DFT results

In experiments on In5Bi3 (I4/mcm), a = 8.544, c = 12.68 Å (tetragonal).
Q: What does LDA give for In₅Bi₃ (space group I4/mcm)?
A: The lattice constant a is 8.227 Å, the lattice constant c is 12.77 Å, the density is 9.232 g/cm³, the mean distance to the nearest neighbour is 3.159 Å, the shortest distance from Bi to its first shell of neighbours is 3.123 Å and the longest distance from Bi to its first shell of neighbours is 3.544 Å.